Calculated properties

## aqueous [Zn(C4H4NO2)(H2O)5]⁺, octahedral, singlet, ligand bound by 1 amide N; ligand, in any protonation state: succinimidate
B3LYP-D4/C-PCM with no outer waters results
bond length from Zn to the ligand's amide N: 2.094 Å
shortest Zn–OH2 bond length: 2.130 Å
longest Zn–OH2 bond length: 2.185 Å